Crystal & Space group & Case & measured & Theory & Remark & Electron affinity χ [eV] \\
\hline
BaSe$_2$S & P$\bar{4}$2$_1$m & (100) facet, 14.1-Å-thick slab & - & mTASK & - & 3.13 \\
Sr$_2$Sb$_2$Te & I4/mmm & (101) facet, 4.2-Å-thick slab & - & HISS & - & 2.62 \\
CaPb$_2$Br$_6$ & - & two-dimensional structure & - & r²SCAN & - & 3.70 \\
Cs$_2$CaCd$_2$S$_4$ & C2/m & (010) facet, 6.3-Å-thick slab & - & LDA & doubtful: the cell's symmetry or starting geometry may have kept it from a lower structure & 2.93 \\
Ba$_2$Si & Pnma & (001) facet, 10.0-Å-thick slab & - & r²SCAN & - & 1.74 \\
YCuS$_2$ & P2$_1$2$_1$2$_1$ & (001) facet, 12.4-Å-thick slab & - & r2SCAN+D3(BJ)-ATM & - & 4.25 \\
BaTiO3 & C2/m & (100) surface, 12.9 Å film & BaTiO3 (P4mm): electron affinity = 3.82 eV & HISS & - & 0.87 \\
HfSn$_2$S$_3$Se$_3$ & R3 & two-dimensional structure, 1L nanosheet & - & rVV10 & doubtful & 5.79 \\